- strontium platinum boride (SrPtB) (P-6m2), wavelength: 532, thickness: 10: PBEsol metric chroma (C*) 7, solar-weighted absorptance of a planar surface 41 %, luminous transmittance in daylight (10 nm film) 32 %, bandwidth of hyperbolic dispersion 0.88 eV, difference in %R between polarizations (λ = 532 nm) 27 points
- Li-Mg-Au-In compound Li3MgAu2In2 (P-4m2): r2SCAN V/N 17.4 Å3/atom
- yttrium aluminum carbide (YAl2C2) (P-3m1): r2SCAN magnetic moment 0.00 Bohr magnetons per atom
- rubidium lithium aluminum fluoride (Rb2LiAlF6) (P4/mmm): HSE06 calculated band-gap energy 9.32 eV
- barium zinc bromide (Ba2ZnBr6) (Fm-3m): r2SCAN D_calc 5.03 g/cm^3, formation energy with respect to competing phases 107 meV atom⁻¹, energy of cohesion 3.45 eV per atom
- ZnSO4 (I-4): r2SCAN, for one domain at 0 K magnitude of the longitudinal piezoelectric coefficient d33 along c 0.0 pC/N
- stannous fluoride (Fm-3m): r2SCAN D_calc 5.27 g/cm^3, energy of cohesion 3.93 eV per atom [experiment: SnF2 (C2/c): density 4.85 g/cm³ (293 K), cohesive energy 3.81 eV per atom (heats of formation)]
- Zn3SiO5 (R3m): r2SCAN V/N 12.6 Å3/atom
- O13S4Sr (P1): r2SCAN high-frequency relative permittivity 2.17, frequency of the lowest Γ-point optical mode 37 cm-1, highest Γ-point phonon frequency including LO–TO splitting 1490 cm-1, total width Δω of the hyperbolic spectral ranges 470 cm-1, lowest polar transverse optical phonon frequency ωTO 120 cm-1
- MgRb2S4Si (C2): r2SCAN+rVV10 E_form -1.38 eV per atom
- Ba3CuZnSb3 (R3): r2SCAN E_form -0.95 eV per atom
- C2Gd2Mo2N (C2/m): r2SCAN E_form -0.67 eV per atom
- lithium lanthanum titanium oxide (LiLaTi2O6) (Cmmm): HSE06 calculated band-gap energy 3.32 eV
- Ti-Mo-Al compound Ti2MoAl (Fm-3m): PBEsol, Reuss's bound at 300 K PBEsol-calculated K_Reuss at 300 K 156 GPa
- Li-Os-Ir-Zn compound Li2OsIr4Zn (P-6m2): r2SCAN E_form -0.11 eV per atom
- BiPbPo2Th2 (P-4m2): r2SCAN+rVV10 magnetic moment 0.00 Bohr magnetons per atom
- barium antimonide (Ba5Sb4) (Cmce): r2SCAN+rVV10 D_calc 5.32 g/cm^3, formation energy with respect to competing phases -38 meV atom⁻¹, energy of cohesion 3.79 eV per atom [experiment: Ba5Sb4 (Gd5Si4 type, Pnma): density 5.37 g/cm³ (X-ray density, X-ray diffraction)]
- KGeSiH (C2/m): r2SCAN calculated Kane energy parameter of the lowest vertical band-to-band transition 0.21 eV, calculated offset of the absorption edge above Eg 0.31 eV
- calcium lead hydride (Ca3PbH4) (P4/mmm): r2SCAN E_form -0.68 eV per atom
- rhodium iridium oxide (RhIrO4) (Cmmm), interstitial Li (Li_i): r2SCAN binding energy of an extra lithium atom to the host lattice 1.96 eV, intercalation voltage for one added Li atom 1.96 V, ΔV on adding one Li atom 5.6 Å3, change in total magnetic moment of the cell on adding one Li atom 0.87 μ_B
- sodium barium silver oxide (NaBa2AgO4) (I4/mmm): G₀W₀@r2SCAN, before the exciton calculated QP gap Eg (G₀W₀, no e–h interaction) 3.11 eV
- KNb3O8 (Cmcm): r2SCAN magnetic moment 0.00 Bohr magnetons per atom
- V2WO8 (Cm): r2SCAN magnetic moment 0.00 Bohr magnetons per atom
- MgNH (P4/nmm): r2SCAN+rVV10 magnetic moment 0.00 Bohr magnetons per atom